DFT results

## Co1 Sc2 Zn1 in No. 123
DFT (r2SCAN) results
energy difference ΔE = E(AFM) − E(FM) with both states in the same structure: -18.6 meV per magnetic atom
Δ(E_↑↓ − E_↑↑) per 1% increase in cell volume: 0.56 meV per magnetic atom
ferromagnetic moment size normalised to that in the antiparallel configuration: 1.05
relative volume excess of the ferromagnetic state over the antiparallel spin state: 0.15 %

## Se3 Zr2 in No. 12
the RPA on formation and cohesion (on r2SCAN's orbitals) results
E$_{coh}$ (RPA): 5.33 eV/atom

## Ca2 Cd1 P2 in No. 36
the RPA on a reaction (on r2SCAN's orbitals) results
RPA energy release (−ΔE) for the O$_{2}$ uptake reaction: 9.09 eV per molecule

## In8BiAs7 in F-43m
HSE06 with spin-orbit coupling results
E$_{g}$(HSE06) − E$_{g}$(HSE06+SOC): 0.00 eV

## Na1 Te8 Ti4 in No. 166
r2SCAN+rVV10 results
mass density: 5.35 g/cm^3
decomposition energy (negative if stable): 17 meV per atom
E$_{coh}$: 4.00 eV/atom
Fermi-level density of states: 0.44 per eV per atom

## Ge3 Mg1 P1 Rh6 in No. 187
DFT (r2SCAN) results
cell volume per atom: 14.7 Å3/atom

## ordered CdGeAs$_{1.5}$P$_{0.5}$ in No. 5, (210) facet
DFT (r2SCAN) results
γ$_{surf}$: 0.63 J/m2

## Ag1 F5 Li2 in No. 12
DFT (r2SCAN) results
magnetic moment per atom: 0.00 Bohr magnetons per atom

## Pd4InSi in Pnma
DFT (r2SCAN) results
magnetic moment per atom: 0.00 Bohr magnetons per atom

## Al4 O8 Si1 in No. 12, (001) facet
DFT (r2SCAN) results
γ$_{surf}$: 1.23 J/m2

## Ag1 Cd1 Cu1 Si1 Te4 in No. 82
r2SCAN+rVV10 results
K$_{0}$: 52 GPa

## antiperovskite Mg$_{3}$AsN in No. 221
diffusion Monte Carlo on cohesion (with LDA's fixed nodes, against r2SCAN) results
cohesive energy correction ΔE$_{coh}$ from diffusion quantum Monte Carlo: -0.13 eV/atom